crystal & symmetry & case & theory & result \\
\hline
NiIrGe₂Si₂ & R3̄m & neutral missing iridium atom (V_{Ir}), 24-atom cell & HSE06 & density of states within about 0.4 eV of the Fermi energy 0.258 states/eV per atom \\
Sr6Pt2Au & P-31m & (11-20) surface, 11.1 Å film & HISS & calculated E_gap 0.0 eV \\